First-principles data

Formula & Space group & Theory & Volume [Å³ per atom] \\
\hline
ZnPb2S2Se & C2, no. 5 & PBEsol & 24.3 \\